According to r2SCAN molecular dynamics, the recoil ejection of SiH from the surface of Si(100)-(2×1):H with one H per dimer Si atom (kick 50° from the outward normal at a random open azimuth to the group SiH as a whole, which has 3 Si-Si bonds to the surface and whose Si lies 1.39 Å below the highest atom, 1.18 nm² cell at 0 K, one trajectory after a recoil of 10.14 eV, the departing fragment being the kicked atoms with any ligands that hung on them, less any that have broken away) has a rise of the departing fragment (at 10.08 fs) of 0.52 Å, a rise of the departing fragment (at 21.02 fs) of 1.01 Å, a rise of the departing fragment (at 36.19 fs) of 1.52 Å, a rise of the departing fragment (at 56.91 fs) of 2.02 Å, a rise of the departing fragment (at 80.11 fs) of 2.52 Å and a rise of the departing fragment (at 105.1 fs) of 3.01 Å.
At the r2SCAN molecular dynamics level, the recoil ejection of Hf from the surface of hydroxylated m-HfO2 (-111) with 2.3/nm² terminal OH and 2.3/nm² bridging OH, subsequently modified by replacing OH with Br (0.8/nm²) (kick along the outward normal to the Hf atom, which has 6 Hf-O and 1 Hf-Br bonds to the surface and lies 2.12 Å below the highest atom, 1.31 nm² cell at 0 K, one trajectory after a recoil of 22.12 eV, the departing fragment being the kicked atoms with any ligands that hung on them, less any that have broken away) shows a rise of the departing fragment (at 11.8 fs) of 0.57 Å, a rise of the departing fragment (at 22.3 fs) of 1.03 Å, a rise of the departing fragment (at 34.3 fs) of 1.51 Å, a rise of the departing fragment (at 49.3 fs) of 2.03 Å, a rise of the departing fragment (at 67.3 fs) of 2.51 Å and a rise of the departing fragment (at 94.3 fs) of 3.02 Å.
At the r2SCAN molecular dynamics level, the recoil ejection of Cu from the surface of Cu(100), with half a layer of Cl in fourfold hollows (c(2×2)) (kick along the outward normal to the Cu atom, which has 8 Cu-Cu and 2 Cu-Cl bonds to the surface and lies 1.66 Å below the highest atom, 1.01 nm² cell at 0 K, one trajectory after a recoil of 6.634 eV, the departing fragment being the kicked atoms with any ligands that hung on them, less any that have broken away) shows a rise of the departing fragment (at 102.3 fs) of 3.53 Å, a rise of the departing fragment (at 126.29 fs) of 4.03 Å, a rise of the departing fragment (at 155.21 fs) of 4.51 Å and a rise of the departing fragment (at 181.21 fs) of 5.04 Å.
At the r2SCAN molecular dynamics level, the recoil ejection of In from the surface of amorphous InGaZnO4 bearing OH, in a rearranged configuration (kick along the outward normal to the In atom, which has 6 In-O bonds to the surface and lies 2.19 Å below the highest atom, 1.16 nm² cell at 0 K, one trajectory after a recoil of 10.3 eV, the departing fragment being the kicked atoms with any ligands that hung on them, less any that have broken away) (remark: may be off, as the trajectory didn't conserve energy well; a learned potential made the glass) shows a rise of the departing fragment (at 13.3 fs) of 0.54 Å, a rise of the departing fragment (at 26.8 fs) of 1.04 Å, a rise of the departing fragment (at 41.8 fs) of 1.52 Å, a rise of the departing fragment (at 59.8 fs) of 2.00 Å, a rise of the departing fragment (at 83.8 fs) of 2.51 Å and a rise of the departing fragment (at 116.8 fs) of 3.01 Å.